Computed values

SrLaAuTeSe2 in Cmcm
functional: HSE06
electronic permittivity: 6.97
refractive index: 2.64
birefringence: 0.204
reflectance below the gap: 0.203
electronic polarisability: 28.0 Å³ per formula unit